Simulation summary

| compound | symmetry | method | remark | energy of mixing from Nb2CN and Nb2SiN in the Amm2 structure [meV/atom] |
|---|---|---|---|---|
| Nb6SiC2N3 | Amm2 | DFT-r2SCAN | doubtful: the cell and its end members may not have kept one structure | 117.9 |